GFN1-xTB (tight binding) predicts that W3MoSe8 (P-6m2) (+1.5% uniaxial strain along [1-100]) has an energy relative to the unstrained cell of 2.087 meV/atom and a uniaxial stress, positive in tension of 2.300 GPa. GW (G₀W₀@PBE) gives CaF2 (Pmc21) (+1.12% shear strain between [100] and [010]) a calculated band gap of 10.0 eV. Experiment gives unstrained CaF2 (Fm-3m) a band gap of 12.0 eV (approximate value). r2SCAN gives a sheet of NaF2 a density of states within about 0.4 eV of the Fermi level of 0.204 states/eV per atom. PBEsol predicts that C2 K2 Pd1 (P$\bar{3}$m1, No. 164) has an electron effective mass of 0.36 m_e. r2SCAN gives InAlSb2 (R3m) (+4.5% shear strain between [1-100] and [0001]) (remark: without LO-TO splitting) a highest zone-center phonon of 311 cm-1. SevenNet-l3i5 (machine-learned potential) predicts that Co1 Fe2 O6 Sr3 (P4/mmm, No. 123) has a volume of 14 Å³/atom. PET-OMat-S (machine-learned potential) predicts that GaSc3N4 (I4/mmm) has an energy relative to the P4/mmm order of 12.54 meV/atom. PBE+D3(BJ) predicts that ScB3N4 (Pmm2) has a volume of 10 Å³/atom. PBE gives an atomically thin sheet of Ge1 S1 (+1% biaxial strain in its plane) (remark: without LO-TO splitting) a highest zone-center phonon of 337 cm-1. PBE+U gives Ni2Zn2OF6 (Fd-3m) a formation energy of -2.2 eV/atom. rev-vdW-DF2+U predicts that CaMnSb2 (I4/mmm) (at 8 GPa) has a magnetic moment of 0.0 μB/atom. PBEsol gives Mn3 Na2 O8 V1 (R$\bar{3}$m, No. 166) (at 2 GPa) a lattice constant a of 5.906 Å, a lattice constant c of 14.64 Å, a density of 4.391 g/cm³, a mean distance to the nearest neighbour of 1.962 Å, a shortest distance from V to its first shell of neighbours of 1.965 Å and a longest distance from V to its first shell of neighbours of 1.965 Å.